First-principles data

According to DD-RSH-CAM, Bi on the In site in ordered In$_{0.125}$Al$_{0.875}$N in Cm, no. 8 (ordered alloy) has a Bi–N nearest-neighbour bond length for charge -1 of 2.20 Å and an off-center distance of the Bi dopant, charge state -1 of 0.27 Å.
At the r2SCAN+rVV10//rev-vdW-DF2 level, the reaction CH3CH2CH2C* → CH3CH2CHC* + H* on Al/Sc-terminated Al3Sc(111) (remark: the same calculation in rev-vdW-DF2 missed its lab check) shows a transition-state energy relative to the adsorbed reactant of 0.56 eV.
According to rev-vdW-DF2, the decomposition CHNH* → HCN* + H* over Si-terminated PtSi(011), indexed with b < a < c (remark: not checked against measurements) has an energy change of the surface reaction, each species adsorbed on its own of -0.03 eV.
At the HSE06 hybrid DFT level, Rh on the Si site in zincblende Si$_{0.5}$Ge$_{0.5}$ in F$\bar{4}$3m, no. 216 (chemically ordered alloy, total spin moment of 0 μ_B in the +1 charge state and 1 μ_B in the 0 charge state) (remark: the same atoms are lower as another defect; such energies were too low in their lab check) shows an E$_{em}$ for electron capture at q = +1 (vertical, if radiative) of 0.47 eV, a vertical defect-to-conduction-band transition energy, initial charge 0 of 0.76 eV, a vertical transition energy for radiative hole capture, initial charge state 0 of 0.33 eV and a Franck-Condon photoionization energy for hole release from charge +1 of 0.62 eV.
At the r2SCAN meta-GGA level, a Ga vacancy paired with B on the Ga site in GaN (charge -3, C1 symmetry, local vibrational mode: the 6th highest of 6 found about its light atoms, in a phonon gap) (remark: its lab check passed, but had no case like this; the defect has a further local mode, which wasn't calculated; further local modes may be missing) shows a harmonic frequency of 462 cm^-1, a harmonic local-mode frequency with boron-10 substituted for the defect's boron-11 atom of 466 cm^-1 and a harmonic frequency ω with nitrogen-15 substituted for one nitrogen-14 atom at a distance of 1.73 Å from the defect's boron of 455 cm^-1.
According to HSE06 hybrid DFT, a substitutional Nb atom in Si (charge 0, spin 1/2, about D2d symmetry, nucleus: Si with 4 Si at 2.35 to 2.36 Å, 7.7 Å from the atom with the most spin, mean of 8 alike) (remark: the isotropic part lacks core polarization) has an A$_{iso}$(²⁹Si) of -0.98 MHz and an anisotropic ²⁹Si hyperfine constant b (A∥ = a + 2b) of 0.07 MHz.
At the ωB97M-V/C-PCM//B3LYP-D4 level, silicon–hydrogen bond cleavage by the OH⁻ ion in water for silicon modeled as a Si(SiH$_{3}$)(OH)$_{2}$-H cluster (3 additional explicit H₂O, etchant at 1 mol L⁻¹, associative reaction path) (remark: this method missed its lab check) shows a Gibbs energy of activation at 25 °C taken as the largest increase from the reactants or any preceding minimum of 39.0 kJ mol⁻¹ and a decadic logarithm of the Eyring–Polanyi rate per bond in s⁻¹ at 25 °C with etchant at 1 mol dm⁻³ of 6.0.
At the binary-encounter-Bethe (BEB) theory on Hartree-Fock orbitals with an ωB97M-V threshold level, gaseous triaz (name: the neutral radical of the 1,3-diisopropyltriazenido ligand) (remark: not checked against measurements) shows an electron energy E$_{max}$ at peak ionization cross section of 80 eV.
According to r2SCAN meta-GGA, Ge diffusion in bulk fcc Al (remark: this method missed its lab check) has a migration energy of the substitutional germanium–aluminum vacancy complex of 0.79 eV.
At the HSE06 on r2SCAN+rVV10 geometries level, Si-doped polar orthorhombic ZrO$_{2}$ (Pca2₁) with Si on 6.25% of cation sites ((111) film, -1% biaxial strain, Zr$_{30}$Si$_{2}$O$_{64}$ SQS cell, homogeneous polarization switching with polar and spacer layers interchanged) (remark: not checked against measurements; the path passes a structure below both polar states) shows an activation barrier for ferroelectric switching of 11.8 meV per formula unit.
At the r2SCAN+rVV10 level, HCl/InP(110) (8.2 molecules nm⁻² adsorbed on the clean surface) (cell area 1.47 nm²) (remark: a rebuilt layer, which a real surface needn't reach; this method missed its lab check on level shifts) shows a valence band maximum of the slab's upper half relative to vacuum of -6.58 eV and an E$_{LUMO}$ − E$_{vac}$ for the upper half of the slab of -4.73 eV.
At the r2SCAN+rVV10 level, an individual Cu adatom at the Rh(111) B-step with triangular microfacets (remark: the slab's magnetism may be an artefact) shows an adsorption energy difference between the foot of the step and the terrace (step minus terrace, negative if the step is favored) of -0.716 eV.
At the PBE0-D3(BJ) level, the gas-phase reaction NbEtCl4 → NbCl4 + Et (remark: not checked against measurements) shows a BDE at 298 K of 148.5 kJ mol⁻¹ and a reaction entropy at 298 K and 1 bar of 192 J/(mol K).
According to PBEsol with a finer k-mesh on r2SCAN+rVV10 geometries, a shorted capacitor of tetragonal (P4mm) BaTiO3 (001) between SrO-ended SrVO3(001) electrodes (17 cation planes thick, ending in TiO2, cubic perovskite SrVO3 strained to fit the film, abrupt single-domain model) (remark: the same calculation in HSE06 missed its lab check; sensitive to spin; carriers spilled into the film in r2SCAN+rVV10, so barriers and fields reflect a pinned band edge, not the interface) has a Schottky barrier for electrons Φ$_{Bn}$ (P away from the contact) of 0.30 eV, an n-type SBH (polarization into the interface) of -0.19 eV, a hole Schottky barrier height with polarization pointing away from the interface of 1.51 eV and a Φ$_{p}$ (P pointing toward the interface) of 2.00 eV.
At the r2SCAN meta-GGA level, C interstitial migration in Ni$_{2}$Si in Pnma, no. 62 (remark: not checked against measurements) shows a migration energy for three-dimensional diffusion excluding zero-point energy of 1.46 eV and a ZPE-corrected migration barrier for 3D diffusion of 1.43 eV.
According to r2SCAN+rVV10, a surface O atom (bonded to Si, and to Si of the adsorbate; 0.4 Å below the adsorbate-free surface's top heavy atom) beside the adsorbed product of the step O-H* + Si(OEt)4 → O-Si(OEt)3* + EtOH on (101) face of alpha-cristobalite SiO$_{2}$ carrying 4.9 hydroxyls per square nanometre as single silanols (surface coverage 0.61 nm⁻²) (remark: the product may have lower forms) has a r(O-Si) of 1.61 Å and a d(O–Si_ads) of 1.61 Å.